DFT results

formula & symmetry & theory & remark & magnetization M [μ_B/atom] \\
\hline
YBO3 & P21/c & PBE & - & 0.00 \\
KGaI$_{2}$ & P4/mmm & r2SCAN & - & 0.00 \\
ordered Ta$_{0.5}$Nb$_{0.5}$B & Pmmn & PBE & - & 0.00 \\
LiBeSb & P6$_{3}$mc & r2SCANh & - & 0.00 \\
Zn$_{2}$MnPI$_{3}$ & Pmm2 & r2SCAN & - & 0.00 \\
Ti3N & Imma & r2SCAN & - & 0.00 \\
Ba$_{2}$LaN$_{2}$ & P6$_{3}$/mmc & r2SCAN+rVV10 & the magnetic order is undecided & 0.05 \\
Li$_{2}$LuScO$_{4}$ & I$\bar{4}$m2 & PBE0 & - & 0.00 \\
Np$_{2}$Ru$_{2}$Sn & P4/mbm & PBE & - & 1.14 \\
LiBe$_{2}$B & Fm$\bar{3}$m & PBE & - & 0.00 \\
CrSbTe & P21/c & r2SCAN+rVV10 & the magnetic order is undecided & 1.00 \\
MoO$_{2}$ & Pnma & r2SCAN+U & - & 0.67 \\
Ba$_{2}$Cr$_{2}$Se$_{3}$S & Pm & PBE & - & 0.00 \\
Na3Li4Cu2Cl11 & P-1 & r2SCAN & the magnetic order is undecided & 0.10 \\
NbFeB & P$\bar{6}$2m & r2SCAN & - & 0.12 \\
Ni$_{2}$CrCl$_{6}$ & Pnnm & r2SCAN+U+rVV10 & - & 0.00 \\